r2SCAN meta-GGA predicts that double perovskite La₂ZnIrO₆ has a theoretical energy gap of 0.17 eV.

HISS gives In₃Ga₂As₂Sb₃ in R3m a theoretical energy gap of 0.24 eV.

HSE06 hybrid DFT predicts that a film, in (100) orientation, of Nb₃W₄Mo₄ (thickness ≈ 14 Å, indices referred to the ordered cell, Al substituted for the outermost W) has a theoretical energy gap of 0.00 eV.

HISS+SOC gives the Ca₄BiTe₂Br (1 0 0) surface in I4/mmm (thickness t = 9.4 Å) a theoretical energy gap of 1.74 eV.

DFT (PBEsol) predicts that Ni₆AgBi in P4/mmm has a theoretical energy gap of 0.00 eV.

HSE06 hybrid DFT gives Au2CuSn3 in P6322 a theoretical energy gap of 0.00 eV.

DFT-LDA predicts that a sheet of InSiS3 in P-31m (2 layers) has a theoretical energy gap of 1.58 eV.

vdW-DF3-opt2 predicts that Rb2HgGeSe4 in I-42m has a theoretical energy gap of 1.47 eV.

mBEEF gives CaAl₂Se₂Te₂ in Cccm a theoretical energy gap of 2.65 eV.

GW (G0W0@r²SCAN) gives Ir₄BiAs₃S₄ in R3 a theoretical energy gap of 1.71 eV.

PBEsol+D3(BJ) gives the (100) surface of BaZnO2 in Pnma (6.0 Å film) a theoretical energy gap of 2.06 eV.

HSE06 hybrid DFT predicts that CsK₂At₃ in P3̄m1 has a theoretical energy gap of 3.87 eV.

HSE03 predicts that the CaMg₅La₄ (1 0 1) surface in P4/mmm (thickness t = 15.4 Å) has a theoretical energy gap of 0.00 eV.

r2SCAN meta-GGA gives the Pd₃S (1 0 0) surface in Cmcm (thickness t = 3.7 Å) a theoretical energy gap of 0.00 eV.

mTASK predicts that the GaAl₂As₃ (1 0 0) surface in Pmn2₁ (thickness t = 12.1 Å) has a theoretical energy gap of 2.00 eV.

TM gives the (10-10) surface of Mg5Cu in P-62m (13.8 Å film) a theoretical energy gap of 0.00 eV.

r²SCAN+SOC gives the La₃Ti₂N₆ (1 0 1) surface in I4/mmm (thickness t = 3.9 Å) a theoretical energy gap of 0.00 eV.

SG4 gives the FrPbSb (1 1 0) surface in C2/m (thickness t = 8.6 Å) a theoretical energy gap of 0.43 eV.

LDA+SOC gives a sheet of RhTeBr in P3m1 (1 layer) a theoretical energy gap of 1.35 eV.

DFT (PBEsol) predicts that the Ta₂Al (1 0 1) surface in I4/mcm (thickness t = 17.8 Å) has a theoretical energy gap of 0.00 eV. As measured, bulk Ta2Al (P42/mnm) has a band gap of 0 eV (metallic, no gap).

AM05 gives TiVPd4 in C2/m a theoretical energy gap of 0.00 eV.

HSE06 hybrid DFT predicts that the (10-11) surface of Ir3Cu2 in R-3m (4.6 Å film) has a theoretical energy gap of 0.00 eV.

MGGAC gives NaRhSe2 in R-3m a theoretical energy gap of 1.45 eV.

HISS+SOC predicts that the Na₂TlPO₄ (1 0 0) surface in I4̄2m (thickness t = 11.2 Å) has a theoretical energy gap of 3.85 eV.